Computed values

DFT-PBEsol gives Al$_{2}$CLa$_{6}$O [Fm-3m] (remark: doubtful: the cell and its end members may not have kept one structure) a ΔE$_{mix}$ vs. Pm-3m La$_{3}$AlC and Pm-3m La$_{3}$AlO of -33.82 meV per atom.